DFT (PBEsol) predicts that AlGaS₄Sr in P4/nbm has a volume of 22.7 Å³ per atom.
DFT (PBEsol) gives ZrIrAgAl in F-43m a lowest optical phonon at the zone centre (negative if imaginary) of 77.15 cm⁻¹.
DFT (r2SCAN) gives Ge₄Pb₃Sn in P3m1 a density of 6.909 g/cm³, a mean distance to the nearest neighbour of 2.639 Å, a lattice constant a of 4.390 Å, a lattice constant c of 14.85 Å and a mean distance from the Pb site to its 4 nearest neighbours of 2.848 Å.
LAK gives trihafnium tetranitride in R-3m a calculated band gap of 1.61 eV. Measurements on Hf3N4 (cubic Th3P4 type, I-43d) find a band gap of 1.8 eV (nearly direct; spectroscopy combined with theory, soft X-ray spectroscopy).